Q: What does transition-state theory on ωB97M-V//r2SCAN+rVV10 give for the reaction O-H* + HfCl4 → O-HfCl3* + HCl at a full inhibitor layer of 1,2-ethanedithiol (bound by ethanedithiol + OH* → C2H5S2* + H2O; 3.3 per nm²) on amorphous HfO₂ with 6.7 OH/nm² (at a gas pressure of 10 Pa, in a 1.19 nm² simulation cell) (remark: not checked against measurements; an unconfirmed saddle; one patch of a glass that a learned potential made; the separated products may be too high; with estimated vibrations)?
A: The log10 of the net turnover frequency in s⁻¹ at 150 °C, neglecting competing reactions is -0.7, the log10 of the net turnover frequency in s⁻¹ at 250 °C, neglecting competing reactions is -0.1 and the log10 of the net turnover frequency in s⁻¹ at 350 °C, neglecting competing reactions is -0.3.

Q: What does transition-state theory on rev-vdW-DF2//r2SCAN+rVV10 give for the reaction Ir(MeCp)(chd) → C12H14Ir* + H* (by C-H scission; Ir(MeCp)(chd) = (1,3-cyclohexadiene)(methylcyclopentadienyl)iridium) at a full inhibitor layer of aniline (bound by aniline → C6H6N* + ½ H2; 5.4 per nm²) on clean (111) facet of Cu (at a gas pressure of 10 Pa, in a 1.48 nm² simulation cell) (remark: not checked against measurements; a surface atom is drawn up, over an unknown barrier; from a constrained structure, not a true saddle; the final products' energy is unknown; with estimated vibrations)?
A: The log10 of the net turnover frequency in s⁻¹ at 150 °C, neglecting competing reactions is -28.5, the log10 of the net turnover frequency in s⁻¹ at 250 °C, neglecting competing reactions is -23.2 and the log10 of the net turnover frequency in s⁻¹ at 350 °C, neglecting competing reactions is -19.6.

Task: estimate the transition-state theory on optB88-vdW//r2SCAN+rVV10 result for the reaction O-H* + Ru(EtCp)2 → O-Ru(EtCp)* + EtCpH (Ru(EtCp)2 = bis(ethylcyclopentadienyl)ruthenium) at a full inhibitor layer of (dimethylamino)dimethyl(octyl)silane (bound by SiMe2(nOct)(NMe2) + H* → SiC10H23* + C2H7N; 2.8 per nm²) on amorphous SiO2 with 4.1 OH per nm² (1.45 nm² cell, gas at 10 Pa) (remark: not checked against measurements; from a constrained structure, not a true saddle; one patch of a glass that a learned potential made; the final products' energy is unknown; the slab has a lower form; with estimated vibrations).
Answer: log10 of the net turnover frequency in s⁻¹ at 150 °C, neglecting competing reactions -82.3, log10 of the net turnover frequency in s⁻¹ at 250 °C, neglecting competing reactions -65.9 and log10 of the net turnover frequency in s⁻¹ at 350 °C, neglecting competing reactions -55.8

Q: What does transition-state theory on rev-vdW-DF2//r2SCAN+rVV10 give for the reaction Hf(NMe2)4 → Hf(NMe2)3* + NMe2* (Hf(NMe2)4 = tetrakis(dimethylamido)hafnium) at a full inhibitor layer of (dimethylamino)dimethyl(octyl)silane (bound by SiMe2(nOct)(NMe2) → SiC12H28N* + ½ H2; 1.9 per nm²), less one molecule per cell, on bare Ru(0001) (1.57 nm² cell, gas at 10 Pa) (remark: not checked against measurements; the product can fall back, so it assumes a further step that takes 1 s; the reference layer relaxed to a lower form; with estimated vibrations)?
A: The log10 of the net turnover frequency in s⁻¹ at 150 °C, neglecting competing reactions is -23.2, the log10 of the net turnover frequency in s⁻¹ at 250 °C, neglecting competing reactions is -22.6 and the log10 of the net turnover frequency in s⁻¹ at 350 °C, neglecting competing reactions is -22.2.

Q: What does transition-state theory on r2SCAN+rVV10 give for the reaction Ru(tmm)(CO)3 → Ru(tmm)(CO)2* + CO* (Ru(tmm)(CO)3 = tricarbonyl(trimethylenemethane)ruthenium) at a full inhibitor layer of phenol (bound by phenol → C6H5O* + ½ H2; 5.6 per nm²) on clean TiN(100) surface (at a gas pressure of 10 Pa, in a 1.78 nm² simulation cell) (remark: not checked against measurements; a surface atom is drawn up, over an unknown barrier; from a constrained structure, not a true saddle; the final products' energy is unknown; with estimated vibrations)?
A: The log10 of the net turnover frequency in s⁻¹ at 150 °C, neglecting competing reactions is -69.6, the log10 of the net turnover frequency in s⁻¹ at 250 °C, neglecting competing reactions is -56.8 and the log10 of the net turnover frequency in s⁻¹ at 350 °C, neglecting competing reactions is -48.0.

Q: What does transition-state theory on r2SCAN+rVV10 give for the reaction O-[C3H9Si]* + InMe3 → O-InMe2* + [C3H9Si]Me (InMe3 = trimethylindium) at a full inhibitor layer of (dimethylamino)trimethylsilane (bound by SiMe3(NMe2) + H* → SiC3H9* + C2H7N; 2.7 per nm²), less one molecule per cell, on amorphous Al2O3 with 7.2 OH per nm² (1.11 nm² cell, gas at 10 Pa) (remark: not checked against measurements; one patch of a glass that a learned potential made; the slab has a lower form; with estimated vibrations)?
A: The log10 of the net turnover frequency in s⁻¹ at 150 °C, neglecting competing reactions is -28.4, the log10 of the net turnover frequency in s⁻¹ at 250 °C, neglecting competing reactions is -23.4 and the log10 of the net turnover frequency in s⁻¹ at 350 °C, neglecting competing reactions is -20.0.

Q: What does transition-state theory on optB88-vdW//r2SCAN+rVV10 give for the reaction [C6H6N]* + HfCl4 → Cl* + [C6H6N]HfCl3* at a full inhibitor layer of aniline (bound by aniline → C6H6N* + ½ H2; 3.5 per nm²), less one molecule per cell, on W(110)-(2×1)-O (0.5 ML, threefold hollow sites) (at a gas pressure of 10 Pa, in a 1.70 nm² simulation cell) (remark: not checked against measurements; from a constrained structure, not a true saddle; other bonds change too; the product can fall back, so it assumes a further step that takes 1 s; with estimated vibrations)?
A: The log10 of the net turnover frequency in s⁻¹ at 150 °C, neglecting competing reactions is 4.0, the log10 of the net turnover frequency in s⁻¹ at 250 °C, neglecting competing reactions is 1.3 and the log10 of the net turnover frequency in s⁻¹ at 350 °C, neglecting competing reactions is -1.1.

Q: What does transition-state theory on rev-vdW-DF2//r2SCAN+rVV10 give for the reaction MoO2Cl2 → MoO2Cl2* (between the inhibitors) at a full inhibitor layer of hexanethiol (bound by HexSH → C6H13S* + ½ H2; 5.9 per nm²) on clean (110) facet of Mo (at a gas pressure of 10 Pa, in a 1.54 nm² simulation cell) (remark: not checked against measurements; from a constrained structure, not a true saddle; other bonds change too; the inhibitors move aside, over an unknown barrier; the top may be a constrained point on the way into the layer; with estimated vibrations)?
A: The log10 of the net turnover frequency in s⁻¹ at 250 °C, neglecting competing reactions is -17.4, the log10 of the net turnover frequency in s⁻¹ at 400 °C, neglecting competing reactions is -13.6 and the log10 of the net turnover frequency in s⁻¹ at 550 °C, neglecting competing reactions is -11.2.